First-principles data

Ba₈AgAu₂N [Cmmm] / DFT-r2SCAN / nearest neighbours (Ba–N): 2.80 Å / nearest neighbours (Ba–Au): 3.28 Å / nearest neighbours (Ba–Ag): 3.33 Å
La₃Ge₅ [P6̄2c] / DFT-r2SCAN / nearest neighbours (Ge–Ge): 2.53 Å / nearest neighbours (La–Ge): 3.16 Å
Zr2Mo3Cr [R-3m] / DFT-r2SCAN / nearest neighbours (Mo–Mo): 2.63 Å / nearest neighbours (Mo–Cr): 2.69 Å / nearest neighbours (Zr–Cr): 3.08 Å
Ba₄GeI₃ [P2/c] / r2SCAN+rVV10 / nearest neighbours (Ba–Ge): 3.17 Å / nearest neighbours (Ba–I): 3.48 Å
Rb₂BaThSe₄ [P2/m] / r2SCAN+rVV10 / nearest neighbours (Th–Se): 2.88 Å / nearest neighbours (Ba–Se): 3.22 Å / nearest neighbours (Rb–Se): 3.38 Å
CoZn [Pmma] / DFT-r2SCAN / nearest neighbours (Co–Co): 2.48 Å / nearest neighbours (Zn–Zn): 2.51 Å
RbNa2I3 [Immm] / r2SCAN+rVV10 / nearest neighbours (Na–I): 3.07 Å / nearest neighbours (Rb–I): 3.79 Å
Rb8Au3Br4Cl [R-3m] / r2SCAN+rVV10 / nearest neighbours (Rb–Cl): 3.35 Å / nearest neighbours (Rb–Br): 3.39 Å / nearest neighbours (Rb–Au): 3.42 Å